DFT results

Ni2Cu (001) surface in C2/c, t_film = 6.1 Å; DFT (PBEsol); work function 5.19 eV
Rh3Cu (10-10) surface in R-3m, t_film = 7.7 Å; DFT (r2SCAN); work function 4.80 eV
Y3FeAg (010) surface in P21/m, t_film = 3.8 Å; hybrid DFT (HSE06); work function 2.92 eV
Ti6In2O (111) surface in Fm-3m, t_film = 19.1 Å; DFT (LDA); work function 4.56 eV
Sc3Se2S (100) surface in Immm, t_film = 9.4 Å; N12; work function 2.83 eV
HfAu5 (010) surface in Cmmm, t_film = 12.0 Å; vdW-DF-C09; work function 4.66 eV
CaTaGe (101) surface in P4/nmm, t_film = 14.3 Å; DFT (LDA); work function 2.81 eV
LaRuIrB2 (100) surface in I-4m2, t_film = 3.9 Å; DFT (LDA); work function 4.86 eV